transition-state theory on optB88-vdW//r2SCAN+rVV10 predicts that bis(cyclopentadienyl)ruthenium adsorbed on a full inhibitor layer of butylphosphonic acid (bound by BuPO3H2 → PC4H10O3* + ½ H2; 5.7 per nm²), less one molecule per cell, on clean Ru(0001) (at a gas pressure of 10 Pa, in a 1.57 nm² simulation cell) (remark: not checked against measurements; the reference layer relaxed to a lower form; with estimated vibrations) has a common logarithm of the fraction of sites occupied by the intact molecule at equilibrium at 250 °C, disregarding reactions of -6.9.
transition-state theory on r2SCAN+rVV10 gives Si2H6 adsorbed on Si(100)-(2×1) with two Cl per dimer, one on each dimer atom (at a gas pressure of 10 Pa, in a 1.18 nm² simulation cell) (remark: not checked against measurements; a lower, reacted state exists) a common logarithm of the fraction of sites occupied by the intact molecule at equilibrium at 250 °C, disregarding reactions of -9.2.
transition-state theory on ωB97M-V//r2SCAN+rVV10 gives bis(ethylcyclopentadienyl)ruthenium adsorbed on a full inhibitor layer of (dimethylamino)trimethylsilane (bound by SiMe3(NMe2) + H* → SiC3H9* + C2H7N; 3.4 per nm²) on amorphous TiO2 with 4.1 OH/nm² (at a gas pressure of 10 Pa, in a 1.46 nm² simulation cell) (remark: not checked against measurements; one patch of a glass that a learned potential made; with estimated vibrations) a common logarithm of the fraction of sites occupied by the intact molecule at equilibrium at 250 °C, disregarding reactions of -6.9.
transition-state theory on rev-vdW-DF2//r2SCAN+rVV10 gives tetrakis(ethylmethylamido)hafnium adsorbed on a full inhibitor layer of pyridine (bound by pyridine → C5H4N* + ½ H2; 4.7 per nm²), less one molecule per cell, on bare W(110) (1.48 nm² cell, gas at 10 Pa) (remark: not checked against measurements; with estimated vibrations) a common logarithm of the fraction of sites occupied by the intact molecule at equilibrium at 250 °C, disregarding reactions of -8.5.
transition-state theory on rev-vdW-DF2//r2SCAN+rVV10 predicts that (1-ethyl-1,4-cyclohexadiene)(ethylbenzene)ruthenium adsorbed on a full inhibitor layer of bis(dimethylamino)dimethylsilane (bound by SiMe2(NMe2)2 → SiC4H12N* + C2H6N*; 1.1 per nm²) on clean TiN(100) (at a gas pressure of 10 Pa, in a 1.78 nm² simulation cell) (remark: not checked against measurements; its electronic state is in doubt; with estimated vibrations) has a common logarithm of the fraction of sites occupied by the intact molecule at equilibrium at 250 °C, disregarding reactions of -9.5.
transition-state theory on optB88-vdW//r2SCAN+rVV10 predicts that HfCl4 adsorbed on a full inhibitor layer of acetic acid (bound by AcOH + OH* → C2H3O2* + H2O; 0.7 per nm²) on methylated amorphous SiO2 (a model of SiOCH), with 2.8 Si-CH3 and 1.4 OH per nm² (1.45 nm² cell, gas at 10 Pa) (remark: not checked against measurements; one patch of a glass that a learned potential made; the slab may have a lower form; with estimated vibrations) has a common logarithm of the fraction of sites occupied by the intact molecule at equilibrium at 250 °C, disregarding reactions of -2.5.
transition-state theory on optB88-vdW//r2SCAN+rVV10 gives H2O adsorbed on a full inhibitor layer of butylphosphonic acid (bound by BuPO3H2 + OH* → PC4H10O3* + H2O; 5.4 per nm²) on amorphous Al2O3 with 7.2 OH/nm² (at a gas pressure of 10 Pa, in a 1.11 nm² simulation cell) (remark: r2SCAN+rVV10 missed its lab check on layers' densities and losses; one patch of a glass that a learned potential made; the reference surface relaxed to a lower form; the slab has a lower form) a common logarithm of the fraction of sites occupied by the intact molecule at equilibrium at 250 °C, disregarding reactions of -7.8.
transition-state theory on optB88-vdW//r2SCAN+rVV10 predicts that H2 adsorbed on a full inhibitor layer of butanoic acid (bound by nPrCOOH + NH2* → C4H7O2* + NH3; 4.3 per nm²) on amorphous Si3N4 film surface with NH2 and NH site densities of 4.3 and 4.3 nm⁻², respectively (at a gas pressure of 10 Pa, in a 1.16 nm² simulation cell) (remark: r2SCAN+rVV10 missed its lab check on layers' densities and losses; one patch of a glass that a learned potential made; the slab has a lower form) has a common logarithm of the fraction of sites occupied by the intact molecule at equilibrium at 250 °C, disregarding reactions of -7.2.